Calculations on an Al atom (bonded to 4 O at 1.73 to 1.79 Å; 2.3 Å from the defect's centre; 3.4 Å into the amorphous Al2O3 from the interface) at an O vacancy with added H (charge +3; 3.4 Å into the amorphous Al2O3 from the interface) in a stack of non-crystalline Al₂O₃ layer over a non-crystalline InGaZnO₄ underlayer with PBEsol ΔSCF on HSE06 geometries (remark: atoms' shifts narrowly missed their lab check; one small model of the interface; includes a wider rearrangement of the stack; atoms move off their sites; the passivant doesn't stay bonded at the defect; the frozen core made Al's shifts 12% off in test molecules) yield a core-level Al 2p binding-energy shift (relative to the same atom without the defect) of 0.68 eV, an initial-state part of the Al 2p shift (relative to the same atom without the defect) of 0.67 eV and a final-state (screening) part of the Al 2p shift (relative to the same atom without the defect) of 0.01 eV.
With HSE06 ΔSCF, we obtain for an Al atom (bonded to 4 O at 1.75 to 1.83 Å; 2.4 Å from the defect's centre; 2.3 Å into the amorphous Al2O3 from the interface) at an O vacancy with added 2 H (charge +2; 0.6 Å into the amorphous Al2O3 from the interface) in a stack of a-Al₂O₃/β-Ga₂O₃(-201) (remark: atoms' shifts narrowly missed their lab check; one small model of the interface; the glass has partly ordered; atoms move off their sites; the frozen core made Al's shifts 12% off in test molecules) a core-level Al 2p binding-energy shift (relative to the mean line inside the amorphous Al2O3 without the defect) of 1.38 eV.